DFT results

Within DFT (r2SCAN), Zr₉LaO₂₀ [P1, No. 1] is found to have a stiffness matrix element C11 of 269 GPa, a stiffness matrix element C12 of 146 GPa, a stiffness matrix element C13 of 158 GPa, a stiffness matrix element C22 of 358 GPa, a stiffness matrix element C23 of 137 GPa and a stiffness matrix element C33 of 329 GPa.
FeGa2S4 [I-4] was studied in DFT (r2SCAN), where its mean Fe spin moment together with the spin it induces in its surroundings equals 4 μB.